Within rev-vdW-DF2, the band of the antisymmetric deformation of CH3 bonded to three Mo (the higher in wavenumber of 2 such; one mode per cell) at the reacting site after the step Pt(MeCp)Me3 → Pt(MeCp)Me2* + Me* on bare Mo(110) (1.1 nm² cell) (remark: such values missed their lab check in r2SCAN+rVV10; other bonds also changed, which the equation doesn't show; the product may have lower forms) is found to have a vibrational frequency in the harmonic approximation of 1344 cm⁻¹.
An O atom (bonded to 1 In and 2 Ga; 2.69 Å from the defect) at interstitial H (charge -1; as H on metal; nearest metals Ga at 1.7 Å, In at 1.8 Å, Zn at 3.0 Å, In at 3.0 Å and Zn at 3.1 Å) in amorphous In-Ga-Zn oxide (In:Ga:Zn = 2:1:2) was studied in LAK on r2SCAN geometries (remark: such values missed their lab check; a learned potential made the glass; usually not the lowest form at this charge; includes a lasting rearrangement of the glass), where its electric quadrupole coupling constant C_Q of the O-17 nucleus equals 4.86 MHz.
An In atom (with a share of the trapped electrons; neighbours O at 2.08, 2.10 and 2.23 Å; nearest metal Zn at 2.66 Å; 1.57 Å from the defect) at an O vacancy with one H 3.5 Å away (charge -1; as H on metal; the missing O was bonded to 1 In and 3 Zn; the metals nearest to the vacant site are In at 1.6 Å, In at 1.8 Å, Zn at 2.0 Å, Zn at 3.6 Å and In at 3.9 Å) in amorphous InGaZnO4 cooled from the melt at 270 K/ps was studied in LAK ΔSCF on r2SCAN geometries (remark: not checked against measurements; a learned potential made the glass; metals trap two of the electrons, and in HSE06 such forms are almost never as stable as charge +1; includes a lasting rearrangement of the glass; without the cell's charged background, about 0.2 eV higher per unit of positive charge), where its EB(In 3d) − ⟨EB(In 3d, defect-free film)⟩ equals 0.41 eV.
Within HISS, O_i in a-In-Zn-O (In:Zn = 1:1) (at a site where it rests at charge 0 as a peroxide ion, with O bonded to Zn at 1.99 Å, In at 2.13 Å, Zn at 2.46 Å, and O bonded to Zn at 1.94 Å, In at 2.42 Å, Fermi level at the conduction band minimum, against ½O2) (remark: a learned potential made the glass; not checked against measurements, and a related check on crystals missed; one site in one model) is found to have an energy required to form the defect in charge state 0 of 0.94 eV.
Within HSE06 (partly with r2SCAN force constants) + T-matrix, a tantalum substitutional (TaGe) in diamond-cubic Ge [Fd-3m] (charge state +1, Ta relaxed off-center, resembling an interstitial–vacancy pair) (remark: not checked against measurements; from a small supercell, whose images affect the defect strongly) is found to have a ν_res, lowest resonant scattering frequency of phonons, sharp or broad, from phase shifts of 1.8 THz.
The reaction Cd(CO)* + 2 F* → Cd vacancy + CdF2(CO)(g) at a top Cd atom (originally bonded to 7 F) on (111) CdF2 surface (lateral cell area of 1.50 nm²) was studied in rev-vdW-DF2//r2SCAN+rVV10 (remark: not checked against measurements), where its desorption energy of the etching product equals 3.94 eV.
Migration of the helium interstitial in AlNi [Pm-3m] was studied in PBEsol + harmonic transition-state theory on rescaled r2SCAN geometries and vibrations (remark: not checked against measurements; rough, as the barrier is comparable to kT; most of the impurity would be trapped at vacancies, so a measured diffusivity would be lower), where its log₁₀ D (D in m²/s) at 100 °C equals -7.3, its log₁₀ D (D in m²/s) at 400 °C equals -7.1, its log₁₀ D (D in m²/s) at 800 °C equals -7.0, its effective activation energy of diffusivity, −kB d(ln D)/d(1/T), at 400 °C equals 0.04 eV and its log₁₀[D₀/(m² s⁻¹)] at 400 °C equals -6.8.
An H atom (neighbours In at 1.88 Å (which has 5 O), In at 1.95 Å (4 O); nearest O at 2.84 and 2.85 Å) at an O vacancy holding one H (charge +1; as H on metal; the missing O was bonded to 2 In and 1 Ga; nearest metals In at 1.9 Å, In at 2.1 Å, Ga at 2.8 Å, Zn at 3.3 Å and Ga at 3.4 Å) in amorphous In-Ga-Zn oxide (In:Ga:Zn = 1:3:2) was studied in LAK on r2SCAN geometries (remark: such values missed their lab check, which had only other elements; a learned potential made the glass), where its ²H QCC (C_Q) equals 0.067 MHz and its EFG tensor asymmetry equals 0.15.
Sr,Ta-codoped polar orthorhombic ZrO2 (Pca2₁) with 3.12% Sr and 6.25% Ta on the cation sites (zero stress, single Zr29Ta2SrO64 SQS, homogeneous polarization switching via Pbcm, O ions crossing the cation planes) was studied in HSE06 on r2SCAN+rVV10 geometries, where its computed band-gap energy (at the transition state) equals 5.17 eV.
parallel bilayer GaS sliding from the AbbA BccB to the AbbA CaaC configuration (at 4 GPa vertical pressure, sites listed from the bottom up, capitals for anions) was studied in r2SCAN+rVV10 (remark: not checked against measurements), where its FK-model line energy of a shear stacking boundary equals 1.274 eV/nm, its tensile domain-wall energy per unit length in the FK model equals 2.059 eV/nm and its domain wall (DW) width (tensile type, Frenkel-Kontorova estimate) equals 4.14 nm.
Within HSE06, molybdenum at the gallium position (MoGa) in β-Ga2O3 (Ga site in a shell of 6 O, mean radius 2.00 Å, charge states +2 and +1 with net moments of 1 μB and 2 μB respectively) (remark: such values missed their lab check) is found to have a PL FWHM (0 K, electron capture, initial charge +2) of 0.54 eV.
NbCl5 adsorbed on Si-terminated NbSi2(10-12) precovered with 7.8 Cl per nm² (1.53 nm² cell) was studied in rev-vdW-DF2 (remark: this method missed its lab check on clean surfaces; the surface itself rearranges; the layer has a lower arrangement that the search missed), where its adsorption energy ΔE_ads (exothermic negative) equals -0.44 eV.